{"compound": "KSrSbS4", "space_group": "P21/m", "system": "121Sb Mössbauer resonance", "method": "r²SCAN+rVV10", "Sb IS vs. InSb [mm/s]": 3.02, "Mössbauer quadrupole coupling of antimony [mm/s]": 1.23, "Vzz(Sb) [×10²¹ V/m²]": -2.81, "asymmetry parameter of the electric field gradient at Sb": 0.45}
{"compound": "LaPt5Ge2", "space_group": "Immm", "method": "r²SCAN", "number of 5d electrons per lanthanum atom in filled states": 2.1, "EF-referenced center of mass of the occupied La 5d partial DOS [eV]": -3.26, "number of 4f electrons per lanthanum atom in filled states": 0.2, "EF-referenced center of mass of the occupied La 4f partial DOS [eV]": -2.45, "number of 5d electrons per platinum atom in filled states": 9.0, "EF-referenced center of mass of the occupied Pt 5d partial DOS [eV]": -3.80}
{"compound": "RbLaSiTe4", "space_group": "P21/m", "method": "r²SCAN+rVV10 shifted to the HSE06 gap", "principal index of refraction at λ = 589 nm with vibration direction 30° from c": 2.73, "RI at 589 nm (vibration direction 12° from a)": 3.01, "refractive index n along [010] at λ = 589 nm": 3.10}
{"compound": "Gd2HfO5", "space_group": "C2/c", "method": "r²SCAN", "average electron effective mass [m_e]": 2.00}